Calculated properties

1. ScAlTeO$_6$ (No. 149), temperature: 300: PBEsol lattice thermal conductivity along c at 300 K by the Boltzmann equation in PBEsol 9.96 W/(m K)
2. TaO(PO$_4$) (tantalum oxide phosphate) (No. 85): r2SCAN+rVV10 bulk modulus 82 GPa
3. Rb$_5$HoO$_4$ (No. 59): r2SCAN+rVV10 energy of formation -1.9 eV per atom
4. Ca$_4$CrV$_3$O$_{12}$ (No. 2): r2SCAN+U calculated band gap 0.6 eV
5. TiNiPd$_2$ (No. 123): r2SCAN volume 14 Å³ per atom
6. GaVO4 (C2/m): r2SCAN+U density 4.36 g/cm³, energy above competing phases 21 meV/atom
7. CuB3SeS3 (001) (#12): r2SCAN (remark: may be polar) surface energy 0.5 J/m²
8. Cs$_6$O (No. 139): r2SCAN density 2.39 g/cm³, energy above competing phases 31 meV/atom, cohesive energy 1.47 eV/atom, states at Fermi level 0.48 per eV per atom
9. Hf$_3$Ni$_3$Sb$_4$ (No. 220), temperature: 300, bands: hse06, carriers: electrons, doping: 19: AMSET without the carriers' screening of phonons (r2SCAN's bands fitted to HSE06's, with spin-orbit coupling) Seebeck coefficient with 10¹⁹ electrons per cm³ at 300 K by AMSET -228 μV/K, peak power factor with electrons at 300 K by AMSET 23.1 μW/(cm K²), peak power factor with electrons at 300 K by AMSET along the best axis 23.1 μW/(cm K²), ratio of the best axis's peak power factor with electrons at 300 K by AMSET to the worst axis's at that doping 1.0, peak figure of merit with electrons at 300 K for an assumed lattice 0.46
10. TiNbB$_4$ (No. 71): r2SCAN volume 9 Å³ per atom
11. Si$_3$B$_2$C$_6$(11$\bar{2}$3) slab (No. 167): r2SCAN surface energy 1.8 J/m²
12. Ba$_3$La$_2$Ge$_2$Se$_4$ (No. 166), wavelength: 555, thickness: 200: PBEsol yellowness b* -2, chroma C* 4, share of sunlight that a flat surface absorbs 65 %, transmittance of daylight through a film 200 nm thick 1 %, width of the hyperbolic range of photon energy 0.00 eV, contrast of the reflectance between polarisations at 555 nm 3 points
13. rhombohedral samarium oxide fluoride: r2SCAN, Reuss's bound at 300 K Reuss bulk modulus at 300 K by r2SCAN 133.1 GPa
14. Ba$_2$TaNb$_4$O$_9$ (No. 123): r2SCAN bulk modulus 194 GPa
15. Sr$_7$Bi$_2$F$_{10}$ (No. 139): r2SCAN density 5.28 g/cm³, energy above competing phases 0 meV/atom, cohesive energy 4.92 eV/atom, states at Fermi level 0.07 per eV per atom
16. Zr$_5$BSb$_3$ (No. 193): PBEsol phonon-limited resistivity at 300 K along the best direction 23.66 μΩ cm, ratio of the highest to the lowest resistivity by direction 1.85, phonon-limited resistivity at 77 K by Ziman's formula 4.56 μΩ cm, rise of the phonon-limited resistivity with temperature at 300 K 0.383 % per K, Drude lifetime of the electrons at 300 K 22.6 fs, plasma energy in PBEsol 2.52 eV
17. Ru$_2$TiSi (No. 225): r2SCAN's bands fitted to HSE06's (with spin-orbit coupling) band gap of the bands used, in HSE06 with spin-orbit coupling 0.71 eV
18. In3TaO6 (P312): r2SCAN shear modulus 32 GPa, Young's modulus 86 GPa
19. Cd3BeS4 (I-42m): HSE06 calculated band gap 2.7 eV
20. ThZrSe$_6$ (No. 6), carriers: electrons: HSE06 with spin-orbit coupling where it matters, over all directions mean electron mass 0.41 electron masses
21. ScTiBe$_2$Ge$_2$ (No. 164): r2SCAN net moment 0.0 μB per atom
22. NaNbO$_2$ (No. 194): r2SCANh electronic permittivity 7.59, lowest optical vibration at Γ 80 cm⁻¹, highest vibration at Γ, with the longitudinal shift 719 cm⁻¹
23. Ca$_4$RuSi (No. 129): PBEsol calculated band gap 0.0 eV
24. SnTe$_3$O$_8$ (No. 206): r2SCAN net moment 0.0 μB per atom